Simulation summary

Na3CoO2 (P4_2/mnm, tetragonal) by r2SCAN (remark: without LO-TO splitting) => highest phonon wavenumber at q = 0 (without LO–TO splitting) 770 cm-1
Pb2HgCrO6 (P-1) by r2SCAN+rVV10 (remark: without LO-TO splitting) => highest phonon wavenumber at q = 0 (without LO–TO splitting) 910 cm-1